Simulation summary

individual Os atom on the (111) surface of Ni by RPBE => distance to the nearest Ni atom (at the easiest hop's saddle) 2.30 Å, height above the clean surface's outermost atom (at the easiest hop's saddle) 1.77 Å, Bader charge (at the easiest hop's saddle) -0.12 e, magnitude of its Hirshfeld spin moment (at the easiest hop's saddle) 2.43 μB